Simulation summary

formula; symmetry; case; functional; remark; E_vac − E_F [eV]
HfPd2Au(110) surface; P4/mmm; film thickness 4.8 Å; DFT (PBEsol); -; 4.54
CaScTiPt2(100) surface; I-4m2; film thickness 6.6 Å; r2SCAN+SOC; -; 3.61
ordered LaIn0.5Ga0.5(110) surface; Fm-3m; film thickness 16.2 Å; r2SCAN meta-GGA; -; 2.97
WMo2Cr(110) surface; F-43m; film thickness 8.7 Å; DFT-LDA; doubtful; 4.64
Fe3Al2(010) surface; Fdd2; film thickness 6.1 Å; DFT (PBEsol); doubtful: the cells may differ in a second way, such as a distortion that only some of them made, so their differences needn't come from the stated change; 4.49
Ca3Pd4Sn2; C2/m; (010) surface, 9.0 Å film; r2SCAN meta-GGA; -; 3.92
Nb3WMo2; Cm; (010) surface, 9.6 Å film; HISS; -; 3.81
LaPdAuSn2(010) surface; P21/m; film thickness 9.2 Å; r2SCAN+D3(BJ)-ATM; -; 4.14